First-principles data

When MoPt in P-3m1 is calculated with WC, the density of states within about 0.2 eV of the Fermi level is 1.084 states/eV per atom.
We ran BLYP on TaWAs2 in Pmm2 (-0.5% uniaxial strain along [001]) and found that its density of states within about 0.2 eV of the Fermi level is 0.406 states/eV per atom and its mean Fermi velocity is 4.413 10⁵ m/s.